Calculated properties

Calculations on Cu2In2S3Se (C2, monoclinic) with PBEsol yield a formation energy of -0.49 eV/atom. With PBEsol, we obtain for ScInNb2O8 (P2, monoclinic) a formation energy of -2.77 eV/atom. With LDA, we obtain for SnVGe2 (P-4m2, tetragonal) (remark: doubtful: it includes the strain energy of another functional's geometry) a formation energy of 0.59 eV/atom. With PBE+D3, we obtain for La2Cu2In (P4/mbm) a formation energy of -0.30 eV/atom. With MACE-MPA-0 (machine-learned potential), we obtain for InAg7O4 (P2/m, monoclinic) a formation energy of -0.23 eV/atom. With PBEsol, we obtain for LuScSi2O7 (C2/c, monoclinic) (C2 ordered phase, 33% dissimilar pairs) a formation energy of -3.28 eV/atom. With MACE-MPA-0 (machine-learned potential), we obtain for C15 ZrFe2 (Fd-3m) a formation energy of -0.29 eV/atom. Experiment gives ZrFe2 (Fd-3m) a formation enthalpy of -75 kJ/mol. Calculations on Cd3Se2Te (P3m1, trigonal) with r2SCAN yield a formation energy of -0.68 eV/atom. With PBEsol, we obtain for MgZn2O3 (Cm, monoclinic) (Cm ordered phase, 39% dissimilar pairs) a formation energy of -1.90 eV/atom. Calculations on TiSi2O6 (C2, monoclinic) with PBE yield a formation energy of -2.82 eV/atom. Calculations on Ba3SiO (Pm-3m, cubic) with r2SCAN yield a formation energy of -1.32 eV/atom. Calculations on HfSi4C5 (P3m1, trigonal) with optB88-vdW (remark: doubtful: it includes the strain energy of another functional's geometry) yield a formation energy of -0.21 eV/atom. With PET-OMat-S (machine-learned potential), we obtain for FeB-type YNi a formation energy of -0.44 eV/atom. Calculations on YHfCo11 (Imm2, orthorhombic) with PBEsol yield a formation energy of -0.12 eV/atom. Calculations on Hg2SeTe (Amm2) with PBE yield a formation energy of -0.02 eV/atom. With r2SCAN, we obtain for SnGeSi2O8 (P3m1, trigonal) a formation energy of -2.24 eV/atom.